Simulation summary

Calculations on a single W adatom on NH-covered TiN(111) (θ_NH = 1 ML, occupying the next N layer's sites) (unreacted with the surface) with RPBE (remark: the same calculation in r2SCAN+rVV10 missed its lab check; rests on an intact structure that is metastable against reacting with the surface; an idealized termination) yield an adatom binding energy Eb, free-atom reference (positive = bound) of 3.74 eV.
With r2SCAN + one-dimensional multiphonon theory with HSE06 coupling, we obtain for Mn on Ga's site in InGaZnO4 (space group P2/m) (with its cations ordered, net spin 2 μB at charge +2 and 3 μB at charge +1) (remark: one charge would lose its carrier to a band; such values missed their lab check badly, and real capture can be far faster) a direct multiphonon hole capture cross-section at 300 K, charge state +1 of 2.1e-23 cm².
With BEEF-vdW on rev-vdW-DF2 geometries, we obtain for an ordered monolayer of the sulfonic acid C18H38O3S (R-SO3H → RSO3* + H*, R = octadecyl, H* on a surface anion) on (001) face of bare monoclinic HfO2 (remark: not checked against measurements; a small difference, which magnifies errors; at one density or more, includes a rearrangement of the surface) an incremental reaction energy per added molecule (2.53 → 3.79 nm⁻², negative if exothermic) of -2.7 eV.
Calculations on the reaction TaCp(CO)4(g) + 9/2 [Al(CH3)2Cl]2(g) + 5 H2(g) → Al3Ta(s) + 6 Al(CH3)3(g) + CpH(g) + 4 CO(g) + 9 HCl(g) with ωB97M(2) with measured sublimation enthalpies and rev-vdW-DF2's formation energy of the solid (remark: the same calculation in ωB97M-V missed its lab check) yield a heat of reaction at 298 K (ΔH) of 18.66 eV.
Calculations on an adlayer of dmpd on Ru(10-11) (0.93 nm² cell, dmpd: 2,4-dimethylpentadienyl) with rev-vdW-DF2 yield a work function of the adsorbate-covered surface at 1.1 per nm² of 4.03 eV, a Δq_Bader per adsorbate (mean, negative for electron gain) at 1.1 nm⁻² of -0.64 e, a work function of the adsorbate-covered surface at 2.2 per nm² of 3.48 eV and a Δq_Bader per adsorbate (mean, negative for electron gain) at 2.2 nm⁻² of -0.70 e.
With rev-vdW-DF2//r2SCAN+rVV10, we obtain for the reaction H(surface) + 1/2 Cl2(g) → Cl(surface) + 1/2 H2(g) on (100)-(2×1) Si0.5Ge0.5 with a single H on each dimer atom, after trading 3.3 H per nm² for Cl (1.23 nm² cell) (remark: r2SCAN+rVV10 missed its lab check on metals; one random arrangement of the alloy) an average ΔE of reaction over the coverage range from zero to the present coverage of -1.71 eV.
With optB88-vdW//rev-vdW-DF2, we obtain for SiHCl adsorbed on the Mo (321) facet (remark: the same calculation in rev-vdW-DF2 missed its lab check) a ΔEf (vs. SiH4(g), HCl(g), H2(g)) of -2.96 eV.
With r2SCAN ΔSCF on r2SCAN+rVV10 geometries, we obtain for a Si atom (bonded to 2 N and 2 C) of intact adsorbed SiMe2(NMe2)2 on clean Si-Co-Si trilayer-terminated CoSi2(111) (coverage 0.91 per nm²) (remark: its lab check passed, but had no case like this; the hole is probably overscreened in this small cell) a Si 2p3/2 core-level binding energy relative to EF (calibrated against one experimental peak) of 102.41 eV, a Si 2p3/2 core-level shift with respect to the substrate line of 3.02 eV and a final-state contribution to the Si 2p3/2 core-level shift relative to the substrate peak of 1.40 eV.
With B2GP-PLYP-D3(BJ)//ωB97X-D3(BJ), we obtain for the gas-phase EI fragmentation pathway (COF)2 + e⁻ → OCFCO + F⁺ + 2e⁻ (parent molecule: oxalyl fluoride) (remark: this method's mean absolute error is over its lab check's limit) a thermochemical onset at 0 K of 22.22 eV.
Calculations on Si-for-S substitution in a freestanding 2H-phase MoS2 monolayer with rev-vdW-DF2 (remark: not checked against measurements) yield a formation energy when neutral (from diamond-structure Si and α-S) of 3.55 eV.
With HSE06-D3(BJ)//r2SCAN+rVV10 with a CCSD(T) cluster correction, we obtain for the etch step (*O)Si(OH)3 + H2O(g) + NH3(g) → *OH + NH3(g) + Si(OH)4(g) (H2O breaking the last Si-O back bond, with NH3 as the proton's relay; once the site has reacted with 1 H2O) on α-quartz SiO2(0001) with 9.7 geminal silanols per nm² (1.44 nm² cell) (remark: r2SCAN+rVV10 missed its lab check on barriers) a forward barrier from the adsorbed state of 0.95 eV and an E(TS) − E(separated reactants) of -0.15 eV.
With HSE06-D3(BJ)//r2SCAN+rVV10 with a CCSD(T) cluster correction, we obtain for the etch step (*Si)2(*SiCl)SiCl + HF(g) → (*Si)2(*SiCl)SiF + HCl(g) (HF replacing Cl) on Si(100)-2×1 with the dangling bond of every dimer atom saturated by one Cl (1.18 nm² cell) (remark: not checked against measurements) a reactant adsorption energy (negative if bound) of -0.11 eV, an energy of reaction for infinitely separated reactants and products of -0.12 eV, a reaction energy from separated reactants to adsorbed products of -0.29 eV and a desorption energy of the gas-phase product of 0.17 eV.
With r2SCAN+rVV10//rev-vdW-DF2, we obtain for NiAl(110) slab, Al/Ni-terminated, with adsorbed atomic O (remark: the same calculation in rev-vdW-DF2 missed its lab check) a formation energy ΔEf with respect to gaseous H2O and H2 of -0.83 eV.
With HSE06 on r2SCAN geometries, we obtain for a Ga atom (bonded to 5 O; 2.65 Å from the defect) at interstitial H (charge +1; as a hydroxyl; nearest metals Ga at 2.4 Å, Ga at 2.5 Å, Ga at 2.6 Å, Ga at 2.6 Å and Ga at 2.7 Å) in amorphous Ga2O3 (remark: such values missed their lab check; a learned potential made the glass) a ⁷¹Ga QCC (C_Q) of -16.2 MHz.
With scalar-relativistic MP2, we obtain for a single gas-phase pair of neutral Mn and Sn atoms (lowest electronic state found, spin-unrestricted) (remark: unlike r2SCAN's) a number of unpaired electrons (nα − nβ) at r = 1.1 Å of 3, a number of unpaired electrons (nα − nβ) at r = 1.4 Å of 5 and a number of unpaired electrons (nα − nβ) at r = 1.6 Å of 3.
With r2SCAN+rVV10//rev-vdW-DF2, we obtain for SiCl2I2* → SiCl2I* + I* on the Mo/Si-terminated (110) surface of tetragonal MoSi2 (remark: the same calculation in rev-vdW-DF2 missed its lab check; the barrier may be too low, as DFT didn't follow the whole path) an activation barrier relative to the adsorbed reactant of 0.27 eV and a TS energy vs. gas-phase reactant of -2.36 eV.